{"compound": "2H-SiC", "space_group": "P63mc, no. 186", "system": "ε_biax = +2% in the (0001) plane", "method": "PBEsol+D3(BJ)", "energy relative to the unstrained cell [meV/atom]": 15.16, "mean in-plane stress, positive in tension [GPa]": 11.37}
{"compound": "WTa3", "space_group": "P4/mmm", "method": "EAM (force field)", "volume [Å³/atom]": 17.4}